First-principles data

Task: estimate the r2SCAN result for Ba$_{4}$GaSi$_{3}$ (Pmm2, No. 25) (remark: metallic, and in good metals electrons carry most of the heat).
Answer: B/G 1.59, P-wave velocity V$_{P}$ 3.59 km/s, speed of sound (transverse waves) 2.10 km/s, mean sound velocity v$_{m}$ 2.33 km/s, Debye temperature 217 K and glass limit of κ$_{lat}$ 0.42 W m⁻¹ K⁻¹